Computed values

Compound, System, Theory, Remark, Result
Al-substituting Ag at the [001] symmetric tilt Σ5 (310) grain boundary in CsCl-type RhAl, areal solute density 1/0.84 nm⁻², RPBE, not checked against measurements, "Rice-Wang strengthening energy per solute atom (positive = strengthening, negative = embrittling), solute in its most stable site on either fracture surface -0.54 eV"
"I adsorbed on clean Si(100)-p(2×2) with tilted dimers, 8.5 atoms/nm²", "removal of one surface atom as SiI2(g), surface area of 1.18 nm² per cell", RPBE//r²SCAN+rVV10, "not checked against measurements; a rebuilt layer, which a real surface needn't reach; an upper bound", "minimum removal energy over the sites sampled, any ligands coming from the surface -0.58 eV"